Computed values

r2SCAN+rVV10 run on amorphous SiO2 surface with 1.4 free OH/nm², etch step (*O)3Si(OH) + HF(g) → (*O)2SiF(OH) + *OH (HF breaking the Si-O back bond), scission of the 1.64 Å bond at the Si with starting Si-O bonds of 1.62, 1.64, 1.64 and 1.66 Å, in-plane cell area 1.45 nm² (remark: one patch of a glass that a learned potential made; one site of one small amorphous model; the surface is metastable, as it has a lower form) finished: highest occupied level of the slab (before the step, relative to vacuum) = -8.00 eV, lowest unoccupied level of the slab (before the step, relative to vacuum) = -2.21 eV, change in the cell's outward dipole (with the products adsorbed, from the surface before the step) = 0.04 e Å
HSE06//r2SCAN+rVV10 run on fluorinated monoclinic HfO2(001) with a bridging F coverage of 7.6 per nm², in which 2.8 O per nm² have been replaced by 2 F each, 1.05 nm² supercell (remark: a rebuilt layer, which a real surface needn't reach; the starting surface has a lower form) finished: highest occupied level of the slab (relative to vacuum) = -9.84 eV, lowest unoccupied level of the slab (relative to vacuum) = -3.97 eV
r2SCAN+rVV10 run on non-crystalline Si3N4 with surface concentrations [NH2] = 4.3 nm⁻² and [NH] = 4.3 nm⁻², etch step (*N)3Si(NH2) + HCl(g) → (*N)3SiCl + NH3(g) (HCl replacing NH2), scission of the 1.73 Å bond at the Si with starting Si-N bonds of 1.73, 1.73, 1.79 and 1.79 Å, in-plane cell area 1.16 nm² (remark: one patch of a glass that a learned potential made; one site of one small amorphous model; the surface is metastable, as it has a lower form) finished: highest occupied level of the slab (before the step, relative to vacuum) = -4.52 eV, lowest unoccupied level of the slab (before the step, relative to vacuum) = -0.78 eV
r2SCAN+rVV10 run on slab of Si(111) whose top-layer atoms are each capped with one H, etch step (*Si)GeF3 + H2O(g) → *SiH + GeF3(OH)(g) (H2O breaking the last Ge-Si back bond), cell area 1.15 nm² (remark: its k-points omit Γ, so the gap may be too wide) finished: highest occupied level of the slab (before the step, relative to vacuum) = -5.98 eV, lowest unoccupied level of the slab (before the step, relative to vacuum) = -4.55 eV, highest occupied level of the slab (after the step, with any gaseous product gone, relative to vacuum) = -5.05 eV
r2SCAN+rVV10 run on initially bare Ge(100), with buckled dimers (p(2×2)), after adsorbing 18.8 O per nm², 1.28 nm² cell (remark: a rebuilt layer, which a real surface needn't reach; this method missed its lab check on level shifts) finished: highest occupied level of the slab (relative to vacuum) = -6.09 eV, lowest unoccupied level of the slab (relative to vacuum) = -4.64 eV